Simulation summary

Calculations on a neutral C interstitial (C$_{i}$) in trigonal CuGaMg$_3$Y$_3$Zn (P3, trigonal) (27 atoms per supercell, pure elements as reference) with r2SCAN+D3(BJ) yield a formation enthalpy of 0.2 eV.